First-principles data

## Sn on Ta's site in amorphous Ta50Si20N30, mean over sites
RPBE on r2SCAN geometries results
remark: not checked against measurements; a learned potential made the glass
substitution energy (against bulk Sn and bulk Ta): 2.47 eV

## Cl_Si defect 5.0 Å beneath the Ni/Si-terminated (010) surface of NiSi, axes chosen so that b < a < c
BEEF-vdW on rescaled rev-vdW-DF2 geometries results
remark: the same calculation in rev-vdW-DF2 missed its lab check on pure metals
substitution energy (Cl taken from gaseous HCl minus ½ H2, Si returned to solid Si): 3.21 eV

## Si-terminated TaSi₂(101̄2) with one Ta atom 1.2 Å below the surface replaced by O, O displaced from the lattice site after relaxation
BEEF-vdW on rescaled rev-vdW-DF2 geometries results
remark: the same calculation in rev-vdW-DF2 missed its lab check on pure metals; metastable, as the impurity lies lower away from the site
substitution energy (O taken from gaseous H2O minus H2, Ta returned to solid Ta): 1.61 eV
segregation energy (from the like site 4.2 Å deep, negative if this site is favored): -2.62 eV

## substitutional Ru at a site 1.2 Å below the Cu(110) surface
r2SCAN+rVV10 on rescaled rev-vdW-DF2 geometries results
remark: the same calculation in rev-vdW-DF2 missed its lab check on pure metals
substitution energy (Ru taken from solid Ru, Cu returned to solid Cu): 1.08 eV
segregation energy (from the like site 3.7 Å deep, negative if this site is favored): 0.13 eV